Calculated properties

(11$\bar{2}$0)-oriented RuNiCu$_{2}$ surface (No. 160), 6.4 Å thick film by HSE06 (remark: doubtful: the cells may be in different spin or electronic states, so their differences needn't come from the stated change) → N(E) within ~0.2 eV of E$_{F}$ 0.290 states/eV per atom
(10$\bar{1}$0)-oriented ScNi$_{3}$Ga$_{2}$ surface (No. 194), 10.5 Å thick film by r²SCAN+rVV10 → workfunction 4.58 eV
KNa2P (Pmmn), (100) surface, 14.7 Å film by HSE06 → surface energy σ 0.46 J/m²
Mg2Cd2S3Te (R3m) by GGA-PBEsol → c$_{13}$ 35.49 GPa, c$_{33}$ 85.05 GPa, c$_{44}$ 12.01 GPa, Poisson's ratio (Voigt–Reuss–Hill average) 0.363, polycrystalline longitudinal elastic wave velocity v$_{l}$ 4.282 km/s, polycrystalline transverse sound velocity 1.985 km/s
CaMgIn (No. 139), neutral O interstitial (O$_\text{i}$), 30-atom cell, chemical potentials of the pure elements by GGA-PBEsol → defect formation energy -4.47 eV
ScRh2Si2 (I4/mmm) by TM → N(E) within ~0.4 eV of E$_{F}$ 0.427 states/eV per atom
MgZn$_{2}$O$_{3}$ (No. 164), Zn-site Mn (Mn$_\text{Zn}$) (site 2 of 2), 1 of 16 replaced by HSE06 → calculated energy separation between the highest filled and lowest empty states 2.001 eV, cell spin magnetic moment 5 Bohr magnetons, maximum atom-resolved spin moment 4.411 Bohr magnetons
(010)-oriented Ca$_{2}$Fe$_{2}$Ge$_{2}$N surface (No. 12), 9.8 Å thick film by BEEF-vdW → workfunction 3.97 eV
Pd$_{6}$Ag$_{2}$B (No. 225), neutral Ag vacancy (V$_\text{Ag}$), 36-atom cell, chemical potentials of the pure elements by vdW-DF3-opt2 (remark: doubtful: it includes the strain energy of another functional's geometry) → defect formation energy 1.75 eV
Sc$_{4}$SiGeO$_{10}$ (No. 119) by rigid-ion Morse (force field) → atomic volume 12.8 Å³ per atom
NbNi2Al (P4/mmm) by MACE-MPA-0 (machine-learned potential) → Hill shear modulus 82.24 GPa, VRH Young's modulus 216.6 GPa, c$_{11}$ 262.6 GPa, c$_{12}$ 146.4 GPa, c$_{13}$ 165.9 GPa, c$_{33}$ 302.4 GPa
LaY3AgAu (I4/mmm) by SOGGA → atomic volume 25.8 Å³ per atom